EAM (force field) gives 3C-Ag (+1.5% biaxial strain parallel to (111)) an elastic strain energy of 4.376 meV/atom and an average in-plane stress (tensile positive) of 2.620 GPa.